DFT results

[r2SCAN meta-GGA] amorphous ternary oxide containing indium and zinc in a mole ratio of 2 to 1, 17 O atoms (those within 4 Å of the defect) at an O vacancy holding two H (charge 0; as two H on metals; the missing O was bonded to 4 In; nearest metals In at 2.1 Å, In at 2.3 Å, In at 2.4 Å, In at 2.8 Å and Zn at 3.7 Å) (remark: not checked against measurements; a learned potential made the glass): mean initial-state O 1s binding-energy shift (relative to the same atoms without the defect) = 0.01 eV
[r2SCAN meta-GGA] amorphous ternary oxide containing gallium and zinc in a mole ratio of 5 to 1, 10 O atoms (those within 4 Å of the defect) at an O vacancy (charge +2; the missing O was bonded to 3 Ga and 1 Zn; nearest metals Zn at 2.3 Å, Ga at 2.4 Å, Ga at 2.5 Å, Ga at 2.6 Å and Ga at 3.2 Å) (remark: not checked against measurements; a learned potential made the glass; includes a lasting rearrangement of the glass; without the cell's charged background, about 0.2 eV higher per unit of positive charge): mean initial-state O 1s binding-energy shift (relative to the same atoms without the defect) = 0.17 eV
[r2SCAN meta-GGA] amorphous InGaZnO_x (In/Ga/Zn molar ratio 1/4/1), 14 O atoms (those within 4 Å of the defect) at an O vacancy (charge 0; the missing O was bonded to 1 In and 3 Ga; nearest metals Ga at 1.5 Å, Ga at 2.0 Å, Ga at 2.4 Å, In at 2.5 Å and Ga at 3.2 Å) (remark: not checked against measurements; a learned potential made the glass): mean initial-state O 1s binding-energy shift (relative to the same atoms without the defect) = 0.02 eV
[r2SCAN meta-GGA] In2O3 (amorphous), 14 non-hydroxyl O atoms (those within 4 Å of the defect) at two interstitial H from a split H2 (charge 0; as one H on metal and a hydroxyl; the metals nearest to either H are In at 1.9 Å, In at 2.1 Å, In at 2.6 Å, In at 2.6 Å and In at 3.1 Å) (remark: not checked against measurements; a learned potential made the glass; includes a lasting rearrangement of the glass): mean initial-state O 1s binding-energy shift (relative to the same atoms without the defect) = -0.18 eV